formula; case; functional; remark; NQCC C_Q for ¹⁷O [MHz]; EFG asymmetry parameter η
a-InGaZnO4 cooled at a rate of 270 × 10¹² K/s; "O atom (neighbours Ga at 1.82 Å (which has 4 O), In at 2.10 Å (5 O), In at 2.25 Å (6 O); 2.72 Å from the defect) at interstitial H (charge -1; as H on metal; nearest metals In at 1.8 Å, In at 1.9 Å, In at 2.6 Å, Zn at 3.2 Å and In at 3.6 Å)"; HSE06 on r2SCAN geometries; "such values missed their lab check; a learned potential made the glass; usually not the lowest form at this charge"; 4.08; 0.35